Calculated properties

DFT-PBEsol predicts that a CrGa2Sb2(010) slab (Ibam, No. 72) (film thickness 5.8 Å) (remark: doubtful) has a spin polarization ratio near the Fermi energy of 49.39 %. DFT-r2SCAN predicts that a Zn atom occupying a Ni lattice site in half-Heusler UNiSn (on 1 of 8 sublattice sites) has a spin polarization ratio near the Fermi energy of 84.37 %, a total magnetic moment per cell of 18 μ_B and a max. atomic spin moment m_s of 2.142 μ_B. DFT-PBEsol gives a (001) film of FeRh2Al8 (thickness ≈ 11 Å, indices referred to the ordered cell) (remark: not the ground state; doubtful) a spin polarization ratio near the Fermi energy of 7.83 %. r2SCAN+rVV10 predicts that the (100) surface of Cu2Ru3O8 (C2/m) (4.7 Å film) (remark: doubtful: the cells may be in different spin or electronic states, so their differences needn't come from the stated change) has a spin polarization ratio near the Fermi energy of 52.68 %. DFT-r2SCAN predicts that neutral Co on the Ta site in Ti2Ta2Co (I4/mmm, No. 139) (25-site supercell) has a spin polarization ratio near the Fermi energy of 13.06 % and a max. atomic spin moment m_s of 1.485 μ_B. DFT-HSE06 gives a (001) film of Co2Pt (about 11 Å thick, with Fe for the outermost Co) (remark: doubtful) a spin polarization ratio near the Fermi energy of -31.68 %. r2SCAN+rVV10 predicts that a Mn atom occupying a Ru lattice site in ruthenium(III) iodide (P63/mcm, No. 193) (on 1 of 6 sublattice sites) (remark: doubtful) has a spin polarization ratio near the Fermi energy of 38.54 % and a total magnetic moment per cell of 1.027 μ_B. HSE06+D3(BJ) gives a sheet of Hf2VS4Te2 (C2/m, No. 12) (number of layers: 1) a spin polarization ratio near the Fermi energy of 45.35 % and a max. atomic spin moment m_s of 1.777 μ_B. DFT-PBEsol predicts that the (100) surface of NiCu (Pnma) (10.5 Å film) (remark: doubtful) has a spin polarization ratio near the Fermi energy of -46.87 %. DFT-HSE06 predicts that Mn substituting for V (site 1 of 3) in V3RuRh4 (Amm2) (1 in 12) has a spin polarization ratio near the Fermi energy of 15.23 % and a max. atomic spin moment m_s of 4.284 μ_B. DFT-r2SCAN gives Fe substituting for Si in Hf5Si3 (P63/mcm) (1 in 12) a spin polarization ratio near the Fermi energy of -0.99 %. DFT-r2SCAN gives Sc substituting for Y in YCoSi (P4/nmm) (1 in 8) a spin polarization ratio near the Fermi energy of 10.02 % and a max. atomic spin moment m_s of 0.124 μ_B. SCAN+rVV10 gives a Na atom occupying a Ni lattice site in nickel aluminate (I41/amd, No. 141) (on 1 of 4 sublattice sites) a spin polarization ratio near the Fermi energy of -100 %, a total magnetic moment per cell of 7 μ_B and a max. atomic spin moment m_s of 1.882 μ_B. HSEsol predicts that a MnFe2CoNi2(110) slab (P4mm, No. 99) (film thickness 5.2 Å) (remark: doubtful) has a spin polarization ratio near the Fermi energy of -11.33 %. BEEF-vdW gives a Fe7Ga3(110) slab (C2/m, No. 12) (film thickness 10.5 Å) (remark: doubtful) a spin polarization ratio near the Fermi energy of -39.63 %. DFT-HSE06 predicts that a Sc6IrCo5(010) slab (Cmmm, No. 65) (film thickness 19.7 Å) (remark: doubtful) has a spin polarization ratio near the Fermi energy of 8.89 %. DFT-r2SCAN gives a TaFeB4(11-20) slab (P6/mmm, No. 191) (film thickness 7.7 Å) a spin polarization ratio near the Fermi energy of -21.22 % and a max. atomic spin moment m_s of 2.128 μ_B. HSE12 predicts that a Mn atom occupying a Rh lattice site (site 1 of 2) in La8Rh5Co (I-4, No. 82) (on 1 of 10 sublattice sites) has a spin polarization ratio near the Fermi energy of -10.12 %, a total magnetic moment per cell of 6.339 μ_B and a max. atomic spin moment m_s of 4.652 μ_B. DFT-PBEsol predicts that a Ga atom occupying an Au lattice site (13-fold site) in Ni3Au4 (I4/mmm, No. 139) (on 1 of 20 sublattice sites) (remark: doubtful) has a spin polarization ratio near the Fermi energy of -20.92 %. DFT-r2SCAN gives neutral Co on the Si site in Mn2CoSi (I4/mmm, No. 139) (32-site supercell) a spin polarization ratio near the Fermi energy of -4.05 % and a max. atomic spin moment m_s of 3.188 μ_B. DFT-r2SCAN predicts that Fe substituting for V in Zr2TiVN4 (R3m) (1 in 4) has a spin polarization ratio near the Fermi energy of 13.56 %, a total magnetic moment per cell of 8.82 μ_B and a max. atomic spin moment m_s of 3.416 μ_B. DFT-r2SCAN gives a Si atom occupying a Ge lattice site in GdNiAl4Ge2 (R-3m, No. 166) (on 1 of 8 sublattice sites) (remark: doubtful) a spin polarization ratio near the Fermi energy of 5.32 %. DFT-PBEsol predicts that Mn substituting for Mg in MgSc3S (Pm-3m) (1 in 8) has a spin polarization ratio near the Fermi energy of -3.78 %, a total magnetic moment per cell of 3.287 μ_B and a max. atomic spin moment m_s of 3.995 μ_B. r2SCAN+rVV10 gives a CoCu(11-20) slab (R-3m, No. 166) (film thickness 5.0 Å) (remark: doubtful) a spin polarization ratio near the Fermi energy of -38.60 %. DFT-PBEsol predicts that a Ni atom occupying a Ti lattice site in L12 TiPd3 (Pm-3m, No. 221) (on 1 of 8 sublattice sites) has a spin polarization ratio near the Fermi energy of -19.90 %, a total magnetic moment per cell of 1.2 μ_B and a max. atomic spin moment m_s of 0.786 μ_B. LAK gives TaVPd2 (P4mm, No. 99) a spin polarization ratio near the Fermi energy of 29.90 % and a max. atomic spin moment m_s of 0.939 μ_B. DFT (LDA) predicts that a vanadium atom occupying a Pd lattice site in FeSi-type PdAl (V doping level: 3.12%) has a spin polarization ratio near the Fermi energy of 8.09 %, a total magnetic moment per cell of 2.943 μ_B and a max. atomic spin moment m_s of 2.181 μ_B. DFT-r2SCAN predicts that a neutral Y vacancy in YZr2Ni9 (P4/mmm) (48-atom cell) has a spin polarization ratio near the Fermi energy of -28.44 %, a total magnetic moment per cell of 2.481 μ_B and a max. atomic spin moment m_s of 0.307 μ_B. DFT-HSE06 predicts that ZrTaCo4 (F-43m, No. 216) has a spin polarization ratio near the Fermi energy of -7.21 % and a max. atomic spin moment m_s of 1.456 μ_B. HSE12s predicts that a MnRh6Al5(010) slab (Cmmm, No. 65) (film thickness 6.3 Å) (remark: doubtful) has a spin polarization ratio near the Fermi energy of 18.96 %. DFT-PBEsol predicts that a MnAu6Ag2(100) slab (C2/m, No. 12) (film thickness 8.6 Å) (remark: doubtful) has a spin polarization ratio near the Fermi energy of -2.19 %. DFT-r2SCAN gives a Br atom occupying a Te lattice site (6-fold site) in a sheet of gadolinium tritelluride (on 1 of 24 sublattice sites) (remark: doubtful) a spin polarization ratio near the Fermi energy of 3.16 %.